Computed values

When the reaction O-H* + Ru(EtCp)(NC4H4) → O-Ru(NC4H4)* + EtCpH (Ru(EtCp)(NC4H4) = (ethylcyclopentadienyl)(pyrrolyl)ruthenium) on Cu₂O(100) surface bearing 5.6 bridging OH groups per nm², representing the native oxide of copper (in-plane cell area 1.43 nm², pressure of the gas 10 Pa) is calculated with transition-state theory on optB88-vdW//r2SCAN+rVV10 (remark: r2SCAN+rVV10 missed its lab check on sticking probabilities; a lower path may exist; with estimated vibrations), the common logarithm of the net per-site reaction rate in s⁻¹ at 150 °C, competition from other reactions ignored is -10.9, the common logarithm of the net per-site reaction rate in s⁻¹ at 250 °C, competition from other reactions ignored is -9.0, the common logarithm of the net per-site reaction rate in s⁻¹ at 350 °C, competition from other reactions ignored is -7.8 and the common logarithm of the net per-site reaction rate in s⁻¹ at 450 °C, competition from other reactions ignored is -6.8.
We ran transition-state theory on r2SCAN+rVV10 on the reaction C2H3O2* + H2 → AcOH + H* at a full inhibitor layer of acetic acid (bound by AcOH + OH* → C2H3O2* + H2O; 3.4 per nm²) on amorphous SiO₂ with 4.1×10¹⁴ OH/cm² (in-plane cell area 1.45 nm², pressure of the gas 10 Pa) (remark: this method missed its lab check on layers' densities and losses; one patch of a glass that a learned potential made; the loss may only thin the layer; the slab has a lower form) and found that its common logarithm of the net per-site reaction rate in s⁻¹ at 150 °C, competition from other reactions ignored is -17.6, its common logarithm of the net per-site reaction rate in s⁻¹ at 250 °C, competition from other reactions ignored is -13.8, its common logarithm of the net per-site reaction rate in s⁻¹ at 350 °C, competition from other reactions ignored is -11.3 and its common logarithm of the net per-site reaction rate in s⁻¹ at 450 °C, competition from other reactions ignored is -9.4.
When the reaction O-H* + Hf(NMe2)4 → O-Hf(NMe2)3* + HNMe2 (Hf(NMe2)4 = tetrakis(dimethylamido)hafnium) on hydroxylated m-HfO₂(-111) (2.3 terminal OH/nm², 2.3 bridging OH/nm²) (in-plane cell area 1.31 nm², pressure of the gas 10 Pa) is calculated with transition-state theory on ωB97M-V//r2SCAN+rVV10 (remark: r2SCAN+rVV10 missed its lab check on sticking probabilities), the common logarithm of the net per-site reaction rate in s⁻¹ at 150 °C, competition from other reactions ignored is 4.1, the common logarithm of the net per-site reaction rate in s⁻¹ at 250 °C, competition from other reactions ignored is 4.1, the common logarithm of the net per-site reaction rate in s⁻¹ at 350 °C, competition from other reactions ignored is 4.0 and the common logarithm of the net per-site reaction rate in s⁻¹ at 450 °C, competition from other reactions ignored is 4.0.
When the reaction O-H* + Mo(MeCp)(CO)2(NO) → O-Mo(CO)2(NO)* + MeCpH (Mo(MeCp)(CO)2(NO) = dicarbonyl(methylcyclopentadienyl)(nitrosyl)molybdenum) at a full inhibitor layer of (dimethylamino)trimethylsilane (bound by SiMe3(NMe2) + H* → SiC3H9* + C2H7N; 2.7 per nm²) on amorphous Al2O3 with 7.2 OH per nm² (1.11 nm² cell, gas at 10 Pa) is calculated with transition-state theory on optB88-vdW//r2SCAN+rVV10 (remark: not checked against measurements; from a constrained structure, not a true saddle; one patch of a glass that a learned potential made; the slab has a lower form; with estimated vibrations), the common logarithm of the net per-site reaction rate in s⁻¹ at 150 °C, competition from other reactions ignored is -19.9, the common logarithm of the net per-site reaction rate in s⁻¹ at 250 °C, competition from other reactions ignored is -16.6 and the common logarithm of the net per-site reaction rate in s⁻¹ at 350 °C, competition from other reactions ignored is -14.2.
When the reaction MoO2Cl2 → MoO2Cl* + Cl* at a full inhibitor layer of aniline (bound by aniline → C6H6N* + ½ H2; 2.0 per nm²), less one molecule per cell, on bare (110) face of tungsten (in-plane cell area 1.48 nm², pressure of the gas 10 Pa) is calculated with transition-state theory on rev-vdW-DF2//r2SCAN+rVV10 (remark: not checked against measurements; an unconfirmed saddle; the product can fall back, so it assumes a further step that takes 1 s; with estimated vibrations), the common logarithm of the net per-site reaction rate in s⁻¹ at 250 °C, competition from other reactions ignored is 3.8, the common logarithm of the net per-site reaction rate in s⁻¹ at 400 °C, competition from other reactions ignored is 3.1 and the common logarithm of the net per-site reaction rate in s⁻¹ at 550 °C, competition from other reactions ignored is 2.5.
When the reaction O-H* + MoO2Cl2 → O-MoO2Cl* + HCl at a full inhibitor layer of ethanol (bound by EtOH + OH* → C2H5O* + H2O; 3.4 per nm²) on W native oxide, modeled as a-WO₃ with 4.1 OH/nm² (in-plane cell area 1.46 nm², pressure of the gas 10 Pa) is calculated with transition-state theory on optB88-vdW//r2SCAN+rVV10 (remark: not checked against measurements; one patch of a glass that a learned potential made; with estimated vibrations), the common logarithm of the net per-site reaction rate in s⁻¹ at 250 °C, competition from other reactions ignored is -2.2, the common logarithm of the net per-site reaction rate in s⁻¹ at 400 °C, competition from other reactions ignored is -1.7 and the common logarithm of the net per-site reaction rate in s⁻¹ at 550 °C, competition from other reactions ignored is -1.4.
When the reaction Ru(EtCp)(dmpd) → Ru(dmpd)* + EtCp* (Ru(EtCp)(dmpd) = (2,4-dimethylpentadienyl)(ethylcyclopentadienyl)ruthenium) at a full inhibitor layer of trimethoxy(propyl)silane (bound by Si(nPr)(OMe)3 → SiC5H13O2* + CH3O*; 1.7 per nm²) on pristine TiN(100) (in-plane cell area 1.78 nm², pressure of the gas 10 Pa) is calculated with transition-state theory on rev-vdW-DF2//r2SCAN+rVV10 (remark: not checked against measurements; a product has no bond to the surface, and might desorb; a spectator ligand has slipped on or left its metal; from a constrained structure, not a true saddle; its electronic state is in doubt; the product can fall back, so it assumes a further step that takes 1 s; with estimated vibrations), the common logarithm of the net per-site reaction rate in s⁻¹ at 150 °C, competition from other reactions ignored is -35.9, the common logarithm of the net per-site reaction rate in s⁻¹ at 250 °C, competition from other reactions ignored is -29.3 and the common logarithm of the net per-site reaction rate in s⁻¹ at 350 °C, competition from other reactions ignored is -25.7.
We ran transition-state theory on optB88-vdW//r2SCAN+rVV10 on the reaction O-[C4H12NSi]* + HfCl4 → O-HfCl3* + [C4H12NSi]Cl at a full inhibitor layer of bis(dimethylamino)dimethylsilane (bound by SiMe2(NMe2)2 + H* → SiC4H12N* + C2H7N; 2.0 per nm²), less one molecule per cell, on β-Si3N4(0001) with 6.0 OH and 6.0 NH per nm² (1.50 nm² cell, gas at 10 Pa) (remark: not checked against measurements; the slab has a lower form; with estimated vibrations) and found that its common logarithm of the net per-site reaction rate in s⁻¹ at 150 °C, competition from other reactions ignored is -30.9, its common logarithm of the net per-site reaction rate in s⁻¹ at 250 °C, competition from other reactions ignored is -22.5 and its common logarithm of the net per-site reaction rate in s⁻¹ at 350 °C, competition from other reactions ignored is -17.1.
We ran transition-state theory on rev-vdW-DF2//r2SCAN+rVV10 on the reaction Ru(EtCp)2 → Ru(EtCp)* + EtCp* (Ru(EtCp)2 = bis(ethylcyclopentadienyl)ruthenium) at a full inhibitor layer of butanal (bound by butanal → C4H7O* + ½ H2; 5.9 per nm²) on bare Mo(110) (1.54 nm² cell, gas at 10 Pa) (remark: not checked against measurements; a structure isn't fully relaxed; from a constrained structure, not a true saddle; its electronic state is in doubt; the final products' energy is unknown; with estimated vibrations) and found that its common logarithm of the net per-site reaction rate in s⁻¹ at 150 °C, competition from other reactions ignored is -97.9, its common logarithm of the net per-site reaction rate in s⁻¹ at 250 °C, competition from other reactions ignored is -79.5 and its common logarithm of the net per-site reaction rate in s⁻¹ at 350 °C, competition from other reactions ignored is -67.0.
When the reaction RuO4 → RuO3* + O* at a full inhibitor layer of trimethoxy(propyl)silane (bound by Si(nPr)(OMe)3 → SiC6H15O3* + ½ H2; 1.9 per nm²) on bare (0001) face of ruthenium (in-plane cell area 1.57 nm², pressure of the gas 10 Pa) is calculated with transition-state theory on optB88-vdW//r2SCAN+rVV10 (remark: not checked against measurements; a structure isn't fully relaxed; from a constrained structure, not a true saddle; its electronic state is in doubt; with estimated vibrations), the common logarithm of the net per-site reaction rate in s⁻¹ at 150 °C, competition from other reactions ignored is 4.3, the common logarithm of the net per-site reaction rate in s⁻¹ at 250 °C, competition from other reactions ignored is 4.3 and the common logarithm of the net per-site reaction rate in s⁻¹ at 350 °C, competition from other reactions ignored is 4.2.
When the reaction RuO4 → RuO3* + O* at a full inhibitor layer of benzotriazole (bound by benzotriazole → C6H4N3* + ½ H2; 4.7 per nm²), less one molecule per cell, on bare (111) face of copper (in-plane cell area 1.48 nm², pressure of the gas 10 Pa) is calculated with transition-state theory on optB88-vdW//r2SCAN+rVV10 (remark: not checked against measurements; from a constrained structure, not a true saddle; its electronic state is in doubt; the adsorbed precursor is ionized, so this holds only at about one per cell; the inhibitors move aside, over an unknown barrier; the rate leaves out the wait in a deeper state, so may be far too fast; the top may be a constrained point on the way into the layer; with estimated vibrations), the common logarithm of the net per-site reaction rate in s⁻¹ at 150 °C, competition from other reactions ignored is 3.9, the common logarithm of the net per-site reaction rate in s⁻¹ at 250 °C, competition from other reactions ignored is 1.1 and the common logarithm of the net per-site reaction rate in s⁻¹ at 350 °C, competition from other reactions ignored is -1.0.